DFT results

V_O near the m-HfO₂(001)/a-SiO₂ interface, located in the monoclinic-phase HfO₂, 1.5 Å off interface #1 / r2SCAN (remark: one site in one model; the same calculation in HSE06 missed its lab check) / (+2/+1) charge transition level above the VBM of monoclinic HfO₂: 2.59 eV / (+1/0) charge transition level above the VBM of monoclinic HfO₂: 3.27 eV